Calculated properties

1. thermal (plasma-free) ALD of Pt on Pt(111), Pt(CH3)2(CO)2 + NH3 chemistry, doses: 10 Pa for 2 s then 100 Pa for 10 s, with 5 s purges: a mean-field microkinetic model on RPBE//rev-vdW-DF2 (worse than guessing on published processes) (remark: this model missed its lab check; the model has no sink for the precursor's carbon, so any that stays limits growth; saturation is unsure, as dense layers rebuild the surface; no growth of Pt, with solid C favoured; that may be false, as this functional puts deposition too far uphill) net Pt loading per cycle at T = 100 °C 0.00 atoms/nm², net Pt loading per cycle at T = 200 °C 0.00 atoms/nm², net Pt loading per cycle at T = 300 °C 0.021 atoms/nm²